Calculated properties

When TlNpS2F [P21/m] is calculated with r²SCAN+rVV10, the mean net atomic charge of Tl from Bader analysis is 0.72 e, the mean net atomic charge of Np from Bader analysis is 2.18 e, the mean net atomic charge of S from Bader analysis is -1.08 e and the mean net atomic charge of F from Bader analysis is -0.74 e. When Sr2RuCuN [P4/mmm] is calculated with DFT-r2SCAN, the mean net atomic charge of Sr from Bader analysis is 1.35 e, the mean net atomic charge of Ru from Bader analysis is -0.33 e, the mean net atomic charge of Cu from Bader analysis is -0.95 e and the mean net atomic charge of N from Bader analysis is -1.42 e.